rVV10 gives C₃HClTe₃ (P2₁/c) a volume per atom of 23.0 A^3/atom.

PBEsol predicts that Ga₂AlB₂P₅ (R3m) (+1% uniaxial strain along [0001]) has an average electron effective mass of 0.39 m₀.

WC gives Mg₂CdZn₂Se₅ (I-4m2) an elastic constant C13 of 50.74 GPa, an elastic constant C33 of 68.95 GPa, an elastic constant C44 of 22.90 GPa, a Poisson's ratio from the Hill-averaged bulk and shear moduli of 0.365, a longitudinal acoustic velocity (polycrystalline average) of 4.205 km/s and a transverse wave speed c_T in a polycrystalline solid of 1.938 km/s.

PBEsol gives V₂Ir₃Zn (P4/mmm) a DOS within ~0.4 eV of E_F of 0.849 states/eV per atom.